DFT results

r2SCAN gives Li₈CeSe₆ (lithium cerium selenide) (R-3) a field gradient Vzz (Ce) of -0.44 ×10²¹ V/m², a field gradient's asymmetry (Ce) of 0.00, a field gradient Vzz (Se) of -1.55 ×10²¹ V/m² and a field gradient's asymmetry (Se) of 0.29. r2SCAN gives Sc₄Nb₂Sn₃N₃ (scandium niobium tin nitride) (C2/c) a field gradient Vzz (Nb) of 3.80 ×10²¹ V/m², a field gradient's asymmetry (Nb) of 0.35, a quadrupole coupling size (Nb) of 29.4 MHz and a highest NQR line (Nb) of 4.85 MHz. r²SCAN+rVV10 gives K₃Ac₂BiS₆ (potassium actinium bismuth sulfide) (C2/m) a field gradient Vzz (Bi) of -3.70 ×10²¹ V/m², a field gradient's asymmetry (Bi) of 0.13, a quadrupole coupling size (Bi) of 37.8 MHz, a highest NQR line (Bi) of 6.29 MHz, a field gradient Vzz (Ac) of 14.5 ×10²¹ V/m² and a field gradient's asymmetry (Ac) of 0.03. r2SCAN predicts that SrCuSbOSe₂ (P2₁/m) has a field gradient Vzz (Sr) of -3.55 ×10²¹ V/m², a field gradient's asymmetry (Sr) of 0.31, a quadrupole coupling size (Sr) of 26.2 MHz, a highest NQR line (Sr) of 4.33 MHz, a field gradient Vzz (Cu) of -1.53 ×10²¹ V/m² and a field gradient's asymmetry (Cu) of 0.73. r2SCAN predicts that MnCm₆Si₂S₁₄ (P3) has a field gradient Vzz (Mn) of 0.028 ×10²¹ V/m², a field gradient's asymmetry (Mn) of 0.00, a quadrupole coupling size (Mn) of 0.221 MHz and a highest NQR line (Mn) of 0.066 MHz. r²SCAN+rVV10 predicts that rubidium germanium chloride (RbGeCl₃) (P2₁/m) has a field gradient Vzz (Rb) of -1.29 ×10²¹ V/m², a field gradient's asymmetry (Rb) of 0.09, a quadrupole coupling size (Rb) of 4.17 MHz, a highest NQR line (Rb) of 2.09 MHz, a field gradient Vzz (Ge) of -11.4 ×10²¹ V/m² and a field gradient's asymmetry (Ge) of 0.09. r2SCAN gives calcite-type SrCO3 (R-3c) a field gradient Vzz (O) of 12.1 ×10²¹ V/m², a field gradient's asymmetry (O) of 0.98, a quadrupole coupling size (O) of 7.51 MHz and a highest NQR line (O) of 1.99 MHz. r2SCAN predicts that CaCu₄P₃ (calcium copper phosphide) (P4/mmm) has a field gradient Vzz (Ca) of -0.21 ×10²¹ V/m², a field gradient's asymmetry (Ca) of 0.00, a quadrupole coupling size (Ca) of 0.211 MHz, a highest NQR line (Ca) of 0.045 MHz, a field gradient Vzz (Cu) of 1.06 ×10²¹ V/m² and a field gradient's asymmetry (Cu) of 0.98. r2SCAN predicts that MgPd6Cu2 (P-3m1) has a field gradient Vzz (Mg) of -0.35 ×10²¹ V/m², a field gradient's asymmetry (Mg) of 0.00, a quadrupole coupling size (Mg) of 1.70 MHz, a highest NQR line (Mg) of 0.510 MHz, a field gradient Vzz (Cu) of 0.36 ×10²¹ V/m² and a field gradient's asymmetry (Cu) of 0.00. r²SCAN+rVV10 predicts that C4H7CdIN2OS2 (P21/c) has a field gradient Vzz (Cd) of -9.74 ×10²¹ V/m², a field gradient's asymmetry (Cd) of 0.23, a field gradient Vzz (O) of 15.9 ×10²¹ V/m², a field gradient's asymmetry (O) of 0.45, a quadrupole coupling size (O) of 9.82 MHz and a highest NQR line (O) of 2.84 MHz. r²SCAN+rVV10 gives Sb₄Se₃SI₄ (Pm) a field gradient Vzz (S) of -7.61 ×10²¹ V/m², a field gradient's asymmetry (S) of 0.82, a quadrupole coupling size (S) of 12.8 MHz and a highest NQR line (S) of 7.06 MHz. r2SCAN gives Y2W2C3 (C2/m) a field gradient Vzz (Y) of -6.76 ×10²¹ V/m², a field gradient's asymmetry (Y) of 0.15, a field gradient Vzz (W) of -22.1 ×10²¹ V/m² and a field gradient's asymmetry (W) of 0.30. r2SCAN predicts that Ca₂LaSc intermetallic (P4mm) has a field gradient Vzz (La) of -2.94 ×10²¹ V/m², a field gradient's asymmetry (La) of 0.00, a quadrupole coupling size (La) of 14.6 MHz, a highest NQR line (La) of 3.14 MHz, a field gradient Vzz (Sc) of 2.87 ×10²¹ V/m² and a field gradient's asymmetry (Sc) of 0.00. r2SCAN gives BeSnN2 (I-42d) a field gradient Vzz (Be) of -0.118 ×10²¹ V/m², a field gradient's asymmetry (Be) of 0.00, a quadrupole coupling size (Be) of 0.151 MHz, a highest NQR line (Be) of 0.076 MHz, a field gradient Vzz (Sn) of 2.07 ×10²¹ V/m² and a field gradient's asymmetry (Sn) of 0.00. r²SCAN+U predicts that manganese orthoborate (Mn₃(BO₃)₂) (Pnnm) has a field gradient Vzz (B) of 2.80 ×10²¹ V/m², a field gradient's asymmetry (B) of 0.04, a quadrupole coupling size (B) of 2.75 MHz and a highest NQR line (B) of 1.37 MHz. r²SCAN+rVV10 gives C₁₆H₁₇NO₄SZn (P2₁) a field gradient Vzz (N) of -4.77 ×10²¹ V/m², a field gradient's asymmetry (N) of 0.68, a quadrupole coupling size (N) of 2.36 MHz, a highest NQR line (N) of 2.16 MHz, a field gradient Vzz (Zn) of 5.39 ×10²¹ V/m² and a field gradient's asymmetry (Zn) of 0.79.